Computed values

TiTaGe2Si2 in F222, (110) surface, film thickness 8.4 Å by vdW-DF -> work function φ 4.0 eV
Sr2HfTiO6 (strontium hafnium titanium oxide) in I4/m, neutral Ti vacancy (VTi), supercell size: 40 atoms, reference: pure elements by PBEsol -> formation enthalpy 16.2 eV